Computed values

formula	system	functional	remark	lower limit of log10 of the uptake-rate ratio Mo(110)/SiO2 at 150 °C	lower limit of log10 of the uptake-rate ratio Mo(110)/SiO2 at 250 °C	lower limit of log10 of the uptake-rate ratio Mo(110)/SiO2 at 350 °C	upper end of the range of log10(rate on Mo(110) / rate on SiO2) for uptake at 150 °C	upper end of the range of log10(rate on Mo(110) / rate on SiO2) for uptake at 250 °C	upper end of the range of log10(rate on Mo(110) / rate on SiO2) for uptake at 350 °C
bare Mo(110) versus amorphous SiO2 with 4.1 OH per nm²	initial uptake of tricarbonyl(cycloheptatriene)molybdenum after the inhibitor bis(dimethylamino)dimethylsilane (100 Pa; a layer with a one-molecule gap in each cell wherever it stays), precursor at 10 Pa	transition-state theory on optB88-vdW//r2SCAN+rVV10 (no better than guessing on published processes)	r2SCAN+rVV10 missed its lab check on sticking probabilities; first steps on ideal surfaces, not a film's selectivity; one patch of a glass that a learned potential made; the limits are for a further step that takes 1 s or no time; the slab has a lower form; this approach missed its lab check on selectivity; uptake on Mo(110) may be too high; uptake on SiO2 is rough	10.9	9.9	9.2	13.9	14.0	12.3